Simulation summary

Formula & Symmetry & Case & lab value & Functional & Result \\
\hline
orthorhombic platinum silicide & Pnma, orthorhombic & nonmagnetic calculation & PtSi (MnP type, Pnma): density = 12.394 g/cm³ (X-ray density) & r²SCAN & volumetric mass density 12.29 g/cm^3; cohesive energy 5.85 eV/atom; density of states at the Fermi energy 0.224 per eV per atom \\
Si$_{2}$Te & Cmcm, orthorhombic & - & - & rev-vdW-DF2 & volumetric mass density 3.94 g/cm^3; energy relative to competing phases 45 meV per atom; density of states at the Fermi energy 0.17 per eV per atom \\
AgZn2InPo4 & I-42m & - & - & r²SCAN & volumetric mass density 7.16 g/cm^3; energy relative to competing phases 18 meV per atom; cohesive energy 2.36 eV/atom \\
Th$_{3}$WN$_{6}$ & Cmc2$_{1}$, orthorhombic & - & - & r²SCAN & volumetric mass density 9.89 g/cm^3; energy relative to competing phases -153 meV per atom; cohesive energy 7.11 eV/atom \\